Crystal; System; Method; Remark; Result
Ti-decorated Σ5 (210)[001] symmetric tilt grain boundary in bcc W; replacing W, 1.11 solute atoms per nm²; PBEsol + spin-orbit coupling + Landauer transport; "the same calculation in r2SCAN missed its lab check on pure metals' clean boundaries; may not be converged"; "ΔRA relative to the clean boundary 0.060 fΩ m²; specific resistance 1.65 fΩ m²; average probability of electron reflection 56.6 %; Landauer G/A 0.3436 ×10¹⁵ S/m²"
Sc at the Σ3 (112)[1-10] symmetric tilt grain boundary (coherent twin) in bcc Mo; replacing Mo, 2.74 solute atoms per nm²; r2SCAN + Landauer transport; "this method missed its lab check on pure metals' clean boundaries; the solute hardly binds there; the solute's site lies off the boundary plane; may not be converged"; "ΔRA relative to the clean boundary 0.176 fΩ m²; specific resistance 0.836 fΩ m²; average probability of electron reflection 50.1 %; Landauer G/A 0.5986 ×10¹⁵ S/m²"
Mg at the (21-31) twin boundary in hcp Ru; substituting for Ru, 1.07 solute atoms per nm²; PBEsol + Landauer transport; "the same calculation in r2SCAN missed its lab check on pure metals' clean boundaries; may not be converged"; "ΔRA relative to the clean boundary 0.063 fΩ m²; specific resistance 0.830 fΩ m²; average probability of electron reflection 55.6 %; Landauer G/A 0.6702 ×10¹⁵ S/m²"
interstitial C at the asymmetric 35.4° grain boundary (1 -4 1)/(-11 -4 5) (Σ27) in fcc Ir; site ranked 105 of 148 from the most stable by a learned potential, 1.06 solute atoms per nm²; PBEsol + spin-orbit coupling + Landauer transport; the same calculation in r2SCAN missed its lab check on pure metals' clean boundaries; "ΔRA relative to the clean boundary 0.057 fΩ m²; specific resistance 0.706 fΩ m²; mean electron reflection probability for incidence from the (1 -4 1) grain 57.8 %; mean electron reflection probability for incidence from the (-11 -4 5) grain 57.5 %; Landauer G/A 0.8174 ×10¹⁵ S/m²"
Ta substituting for Al at the Σ5 (310)[001] symmetric tilt grain boundary in θ-CuAl2; 2.2 at/nm² of solute; r2SCAN + Landauer transport; "this method missed its lab check on pure metals' clean boundaries; may include another fault beside the boundary; may not be converged"; "ΔRA relative to the clean boundary 0.383 fΩ m²; specific resistance 0.885 fΩ m²; average probability of electron reflection 45.0 %; Landauer G/A 0.5084 ×10¹⁵ S/m²"
ruthenium-containing Σ = 7 (321)[-111] symmetrical tilt boundary in face-centred cubic Rh; replacing Rh, 1.23 solute atoms per nm²; PBEsol + Landauer transport; "the same calculation in r2SCAN missed its lab check on pure metals' clean boundaries; may not be converged"; "ΔRA relative to the clean boundary 0.013 fΩ m²; specific resistance 0.520 fΩ m²; average probability of electron reflection 54.4 %; Landauer G/A 1.047 ×10¹⁵ S/m²"
Co at the Σ17 (410)[001] symmetric tilt grain boundary in fcc Cu; substituting for Cu, 1.26 solute atoms per nm²; r2SCAN + Landauer transport; "this method missed its lab check on pure metals' clean boundaries; the functionals differ widely on the added resistance; what a magnetic solute adds depends strongly on the functional; may not be converged"; "ΔRA relative to the clean boundary 0.006 fΩ m²; specific resistance 0.135 fΩ m²; average probability of electron reflection 13.3 %; Landauer G/A 0.9840 ×10¹⁵ S/m²"